* Y2O3 [C2/m], on the lattice of Nd2O3: PBEsol mean nearest-neighbour distance 2.333 Å, mean distance d_avg of the 7 nearest atoms from the Y site 2.430 Å
* In4AlAs5 [I-4], on the lattice of In4AlP5: HSE06 calculated energy band gap 1.49 eV
* HfZr3Pd2 [P4mm], at 2 GPa: WC calculated energy band gap 0.00 eV
* W3Ta8Mo [Immm], at 16 GPa: r2SCAN volume 16.2 A^3/atom